| formula | space group | system | method | distance between the W-W neighbours that the load stretches most (at 0% tensile strain) [Å] | distance between the W-W neighbours that the load stretches most (at 1% tensile strain) [Å] | distance between the W-W neighbours that the load stretches most (at 2.5% tensile strain) [Å] | distance between the W-W neighbours that the load stretches most (at 5% tensile strain) [Å] | distance between the W-W neighbours that the load stretches most (at 7.5% tensile strain) [Å] | distance between the W-W neighbours that the load stretches most (at 10% tensile strain) [Å] |
|---|---|---|---|---|---|---|---|---|---|
| tungsten (W) | Im3̄m, cubic | ordered Ge-for-W substitution (1 per 16 W sites), neutral W15Ge cell of symmetry Pm-3m, in tension along [100], other stresses relaxed | r2SCAN meta-GGA | 3.175 | 3.209 | 3.259 | 3.345 | 3.431 | 3.517 |